DFT-r2SCAN gives cubic Mg₃Ga₈Al₂Sn₃P₁₆ [P23, cubic] a compression modulus of 77 GPa.